Simulation summary

WC predicts that Al₂Ba (space group No. 227) (remark: doubtful) has a density of states within about 0.2 eV of the Fermi level of 0.484 states/eV per atom. DFT-PBEsol predicts that B2 NiMn (space group Pm-3m) has a density of states within about 0.2 eV of the Fermi level of 0.778 states/eV per atom, a spin polarisation near the Fermi level of -65.10 % and a largest spin moment on one atom of 3.419 μB. PBE+D3(BJ) predicts that GaAuSeTe (space group No. 160) has a density of states within about 0.2 eV of the Fermi level of 0.683 states/eV per atom and a mean Fermi velocity of 4.151 10⁵ m/s. LDA (VWN) gives InCu3O2 (space group R-3m) (at 10 GPa) a density of states within about 0.2 eV of the Fermi level of 0.133 states/eV per atom. DFT-PBE predicts that Au₃Li (space group No. 139) (+0.75% equibiaxial strain in (001)) has a density of states within about 0.2 eV of the Fermi level of 0.249 states/eV per atom, a mean Fermi velocity of 10.54 10⁵ m/s, an energy relative to the unstrained cell of 0.691 meV/atom and a mean in-plane stress, positive in tension of 0.901 GPa. DFT-r2SCAN predicts that Co₃GdB₂ (space group No. 191) (uniaxial [0001] strain of +1.5%) has a density of states within about 0.2 eV of the Fermi level of 0.464 states/eV per atom, a spin polarisation near the Fermi level of -21.53 % and a largest spin moment on one atom of 6.788 μB. WC predicts that Ir₄SiGe₃ (space group No. 6) has a density of states within about 0.2 eV of the Fermi level of 0.522 states/eV per atom. RPBE predicts that VTa₂C₃ (space group No. 164) has a density of states within about 0.2 eV of the Fermi level of 0.413 states/eV per atom. revPBE predicts that Bi₂Cs₃ (space group No. 15) (uniaxial [100] strain of -1%) has a density of states within about 0.2 eV of the Fermi level of 1.177 states/eV per atom. DFT-r2SCAN predicts that CdAg (space group No. 227) has a density of states within about 0.2 eV of the Fermi level of 0.246 states/eV per atom and a mean Fermi velocity of 15.27 10⁵ m/s. PBE+SOC gives NaInO (space group No. 123) a density of states within about 0.2 eV of the Fermi level of 0.222 states/eV per atom and a mean Fermi velocity of 5.198 10⁵ m/s. PBE+D3(BJ) gives HfSeTe (space group P3m1) (+1% uniaxial strain along [11-20]) a density of states within about 0.2 eV of the Fermi level of 0.228 states/eV per atom, an energy relative to the unstrained cell of 0.734 meV/atom and a uniaxial stress, positive in tension of 0.923 GPa. r2SCAN+rVV10 predicts that SnAuCuPd (space group No. 25) has a density of states within about 0.2 eV of the Fermi level of 0.347 states/eV per atom. DFT-r2SCAN gives WTa₃N₄ (space group No. 44) (-1% equibiaxial strain in (010)) a density of states within about 0.2 eV of the Fermi level of 0.278 states/eV per atom, an energy relative to the unstrained cell of 5.502 meV/atom and a mean in-plane stress, positive in tension of -8.222 GPa. DFT-PBEsol gives TiLaGe (space group No. 129) (in the YTiGe lattice) a density of states within about 0.2 eV of the Fermi level of 1.121 states/eV per atom. DFT (LDA) predicts that BeSiAs₂ (space group No. 187) has a density of states within about 0.2 eV of the Fermi level of 0.498 states/eV per atom and a mean Fermi velocity of 6.835 10⁵ m/s. DFT-PBE gives Ta₂Na₂P₃Cl₃ (space group No. 38) a density of states within about 0.2 eV of the Fermi level of 0.390 states/eV per atom. DFT-PBEsol gives Mn5NiSnGe (space group Amm2) (-1.5% uniaxial strain along [001]) a density of states within about 0.2 eV of the Fermi level of 0.850 states/eV per atom, a spin polarisation near the Fermi level of 10.86 % and a largest spin moment on one atom of 1.930 μB. DFT-PBE gives CuPdLa₂Sb₄ (space group No. 115) (+3% equibiaxial strain in (001)) a density of states within about 0.2 eV of the Fermi level of 0.403 states/eV per atom. DFT-PBEsol gives In₄NP₂Sb (space group No. 115) (applied [001]–[100] shear of +4.5%) (remark: doubtful) a density of states within about 0.2 eV of the Fermi level of 0.090 states/eV per atom. AM05+SOC gives blue gold (In₂Au) a density of states within about 0.2 eV of the Fermi level of 0.352 states/eV per atom and a mean Fermi velocity of 10.88 10⁵ m/s. DFT-PBE gives MnReYbSb₂ (space group No. 156) (remark: 4f moments left out) a density of states within about 0.2 eV of the Fermi level of 0.496 states/eV per atom, a spin polarisation near the Fermi level of 49.17 % and a largest spin moment on one atom of 2.591 μB. DFT (LDA) gives NbZrCN (space group No. 160) a density of states within about 0.2 eV of the Fermi level of 0.327 states/eV per atom and a mean Fermi velocity of 6.768 10⁵ m/s. DFT-PBE gives BaRuO2Se (space group P4/mmm) (at 15 GPa) a density of states within about 0.2 eV of the Fermi level of 0.749 states/eV per atom and a spin polarisation near the Fermi level of 2.49 %. r2SCAN+rVV10 gives YS (yttrium monosulfide) (space group No. 225) (in the LaS lattice) a density of states within about 0.2 eV of the Fermi level of 0.550 states/eV per atom and a mean Fermi velocity of 7.527 10⁵ m/s. DFT-r2SCAN predicts that AlCo₂Nb (space group No. 123) has a density of states within about 0.2 eV of the Fermi level of 0.689 states/eV per atom and a mean Fermi velocity of 4.050 10⁵ m/s. DFT-r2SCAN gives MnInSr₂O₅F (space group No. 47) (remark: not the ground state; doubtful) a density of states within about 0.2 eV of the Fermi level of 0.085 states/eV per atom and a spin polarisation near the Fermi level of 0.55 %. DFT (LDA) predicts that Si₂CGe (space group No. 156) has a density of states within about 0.2 eV of the Fermi level of 0.184 states/eV per atom. rev-vdW-DF2 predicts that NiAl4 (space group C2/m) (at 10 GPa) has a density of states within about 0.2 eV of the Fermi level of 0.335 states/eV per atom. MS2 predicts that Ba2AsTaO6 (space group P4/mmm) has a density of states within about 0.2 eV of the Fermi level of 0.051 states/eV per atom. DFT-PBEsol predicts that Al₂CuNi (space group No. 123) (-1% equibiaxial strain in (100)) has a density of states within about 0.2 eV of the Fermi level of 0.226 states/eV per atom, a mean Fermi velocity of 9.280 10⁵ m/s, an energy relative to the unstrained cell of 0.988 meV/atom and a mean in-plane stress, positive in tension of -1.112 GPa. DFT-PBEsol predicts that a sheet of TaMoS4 (-1.6% biaxial strain in its plane) has a density of states within about 0.2 eV of the Fermi level of 0.493 states/eV per atom, an energy relative to the unstrained cell of 8.364 meV/atom and a mean in-plane stress, positive in tension of -2.670 N/m.